formula, symmetry, system, functional, remark, "change in the work of rigid separation from the pure host value, per vanadium atom [eV]", "ideal cleavage strength (rigid separation, estimated at the opening where the r2SCAN stress peaks) [GPa]", "estimated change in peak cohesive stress (σ_max − σ_max,pure)/σ_max,pure at the r2SCAN peak-traction opening [%]"
TaN (tantalum(III) nitride), "P-6m2, hexagonal", "(10-10) cleavage with V replacing Ta atoms at the fracture plane, WC prototype, V coverage 2.95 nm⁻², i.e. 1 V per 4 primitive in-plane cells, charge-neutral supercell, cut through an interplanar gap of 1.70 Å, one face N-terminated and the other Ta-terminated", RPBE on rescaled r2SCAN geometries, not checked against measurements; may be of another magnetic state, -0.71, 51.7, -6.6